Computed values

DFT-PBEsol gives La-substituted polar orthorhombic HfO2 with La on 12.5% of cation sites and 3.12% of the O sites vacant to compensate it (ε_biax = -2%, (001) film, one Hf28La4O62 SQS, monodomain, axes: 1 long, 3 along P (P = 0 in fluorite)) (remark: not checked against measurements; the polar phase is strongly distorted) an elastic constant C44 of 68 GPa, an elastic constant C55 of 64 GPa and an elastic constant C66 of 92 GPa. rev-vdW-DF2 predicts that the Mo2N(001) slab (β phase, Mo/N termination) with Mo(NH)Br4 adsorbed (remark: this method missed its lab check) has a formation energy (against Mo(s), HBr(g), NH3(g) and H2(g)) of -7.14 eV. DFT-r2SCAN gives an In atom (bonded to 6 O; 2.58 Å from the defect) at interstitial H (charge -1; as a hydroxyl; nearest metals Zn at 2.4 Å, In at 2.5 Å, Zn at 2.6 Å, In at 2.6 Å and Zn at 2.8 Å) in amorphous oxide of In and Zn in the atomic ratio 1:3 (remark: not checked against measurements; a learned potential made the glass; metals trap two of the electrons, and in HSE06 such forms are almost never as stable as charge +1; includes a lasting rearrangement of the glass; without the cell's charged background, about 0.2 eV higher per unit of positive charge; with the core hole its sign may differ) an initial-state In 1s binding-energy shift (relative to its element's mean in the defect-free film) of -0.22 eV and an initial-state In 1s binding-energy shift (relative to the same atom without the defect) of -0.07 eV. PBE0-D3(BJ) gives the gas-phase reaction TiCp(OiPr)3 → TiCp(OH)(OiPr)2 + propene a magnitude of the transition state's imaginary frequency of 1492 cm-1, a C-H distance in the transition state (breaking bond) of 1.267 Å, a O-C distance in the transition state (breaking bond) of 2.146 Å and a O-H distance in the transition state (forming bond) of 1.412 Å. r2SCAN + dilute-defect thermodynamics predicts that a Si_i center in orthorhombic Ru2Si (space group Pnma) (near-⟨001⟩ Si-Ru split interstitial on the Ru site) (remark: not checked against measurements) has an effective (Arrhenius) formation energy at 300 °C (stoichiometric crystal) of 2.96 eV, an effective (Arrhenius) formation energy at 300 °C (0.2 at.% excess Ru) of 3.67 eV and an effective (Arrhenius) formation energy at 300 °C (0.2 at.% excess Si) of 2.25 eV. DFT (LDA) predicts that perovskite CaTiO3 ((001) film at -2% biaxial strain, space group Pm) (remark: not checked against measurements) has a calculated band gap of 2.5 eV. RPBE gives a (21-31) twin boundary in hcp ruthenium (remark: the same calculation in r2SCAN missed its lab check) a grain boundary energy of 1.805 J/m². r2SCAN + T-matrix and Boltzmann transport predicts that a Be_Al center in zinc-blende aluminum phosphide (space group F-43m) (charge state -1, free-carrier scattering neglected) (remark: this method missed its lab check on dopants that give free carriers; the defect's scattering is probably a little low) has a threshold defect concentration (lowering the lattice thermal conductivity at 300 K by 10%) of 3.3e+19 cm⁻³ and a threshold defect concentration (lowering the lattice thermal conductivity at 300 K by 50%) of 6.1e+20 cm⁻³. HSE06 on r2SCAN geometries gives an O atom (bonded to 2 In and 1 Ga at 1.91 to 2.07 Å) in amorphous InGaZnO4 (defect-free, quenched sample 5) (remark: such values missed their lab check; a learned potential made the glass) a quadrupole coupling C_Q of ¹⁷O of 6.32 MHz. DFT-PBEsol gives SiC (space group P63mc) (4H polytype, in tension along [2-1-13], other stresses relaxed) a true tensile stress (at 1% tensile strain) of 4.77 GPa, a true tensile stress (at 2.5% tensile strain) of 11.6 GPa, a true tensile stress (at 5% tensile strain) of 22.0 GPa, a true tensile stress (at 7.5% tensile strain) of 31.1 GPa, a true tensile stress (at 10% tensile strain) of 38.6 GPa and a true tensile stress (at 12.5% tensile strain) of 44.5 GPa. a collision-limit estimate on PBE0-D3(BJ) gives the gas-phase reaction InMe3(NMe3) → InMe3 + NMe3 (remark: not checked against measurements) a log10 of an upper bound on the high-pressure rate constant in s⁻¹ (200 °C) of 10.2, a log10 of an upper bound on the high-pressure rate constant in s⁻¹ (300 °C) of 11.5 and a log10 of an upper bound on the high-pressure rate constant in s⁻¹ (400 °C) of 12.5. HSE06 ΔSCF on r2SCAN geometries gives Si on Sn's site in rutile SnO2 (space group P42/mnm) (charge 0, atom: Sn with 6 O at 2.04 to 2.11 Å, 3.1 Å from the defect) (remark: such values missed their lab check, which had only other elements) a core-level Sn 3d binding-energy shift (relative to the perfect crystal) of 0.14 eV. DFT-PBEsol predicts that the polar o-phase of Hf0.5Zr0.5O2 (Pca2₁) (mechanically free, single SQS configuration Hf16Zr16O64, uniform polarization flip, spacer layers turn polar and polar layers turn into spacers) (remark: not checked against measurements; another path to the same state is lower) has a switching barrier of 97.3 meV per formula unit. RPBE on r2SCAN geometries gives Hf substituting for Ir at the unstable stacking fault for 1/6[11-2] slip on (111) in cubic iridium (Ir) (space group Fm-3m) (remark: not checked against measurements) a segregation energy (on the site nearest the fault plane, negative if bound) of -0.191 eV. transition-state theory on ωB97M-V//PBE0-D3(BJ) gives the gas-phase reaction Bi(OEt)3 → BiH(OEt)2 + MeCHO (remark: not checked against measurements) a log10 of the high-pressure rate constant in s⁻¹ (200 °C) of -5.1, a log10 of the high-pressure rate constant in s⁻¹ (300 °C) of -1.9 and a log10 of the high-pressure rate constant in s⁻¹ (400 °C) of 0.3. B2GP-PLYP-D3(BJ)//ωB97X-D3(BJ) gives the gas-phase dissociative electron attachment e⁻ + PtMe3(OH) → PtMe3 + OH⁻ (remark: not checked against measurements) a thermochemical threshold energy at 0 K of 1.42 eV.